DFT results

Calculations on an O dangling bond (backed by one Si) (charge -1; 3.1 Å into the amorphous SiO2 from the interface; nearest its centre are O at 0.0 Å, Si at 1.6 Å and Si at 1.8 Å) in a stack of SiO2/Si(001) stack (structure 4) with PBEsol on HSE06 geometries (remark: atoms' shifts narrowly missed their lab check; one small model of the interface) yield an initial-state O 1s binding-energy shift caused by the defect (one atom 2.6 Å from the defect's centre, the higher in value of 2 sorts there) of -0.76 eV, an initial-state O 1s binding-energy shift caused by the defect (mean over 2 atoms 2.7 Å from the defect's centre) of -0.60 eV, an initial-state O 1s binding-energy shift caused by the defect (one atom 3.2 Å from the defect's centre) of -0.59 eV, an initial-state Si 2p binding-energy shift caused by the defect (one atom 3.3 Å from the defect's centre) of -0.78 eV, an initial-state Si 2p binding-energy shift caused by the defect (one atom 3.5 Å from the defect's centre) of -1.04 eV and an initial-state O 1s binding-energy shift caused by the defect (one atom 3.5 Å from the defect's centre) of -1.99 eV.

Calculations on a substitutional Ga impurity at the Ti site in rutile TiO2 (charge +1, spin 1, about Cs symmetry, nucleus: Ti with 6 O at 1.83 to 2.13 Å, 2.12 Å from the atom with the most spin) with hybrid DFT (HSE06) yield a net p spin on the atom (in its PAW sphere) of -0.006 electrons and a net d spin on the atom (in its PAW sphere) of -0.033 electrons.

With ωB97X-D3(BJ), we obtain for the transition state of the gas-phase ligand exchange Cu(Me-amd) + AlH3 → CuH + AlH2(Me-amd) (singlet path, step 2 of 2; Me-amd: N,N'-dimethylacetamidinate) a Cu-N distance (bond that the reaction breaks) of 1.94 Å, a Cu-N Mayer bond order (bond that the reaction breaks) of 0.39, a Al-H distance (bond that the reaction breaks) of 3.44 Å, a Al-H Mayer bond order (bond that the reaction breaks) of 0.00, a Cu-H distance (bond that the reaction forms) of 1.50 Å and a Cu-H Mayer bond order (bond that the reaction forms) of 0.94.

With r²SCAN+rVV10//rev-vdW-DF2, we obtain for *OH → *H + *O on Ru(10-15), O precoverage 8.9 atoms/nm² (surface cell area 1.35 nm²) (remark: not checked against measurements; the layer rearranges into a higher form than its reference, and a lower one may exist; the search may have missed a lower arrangement of the layer) a reaction energy (each species adsorbed separately) of 0.68 eV.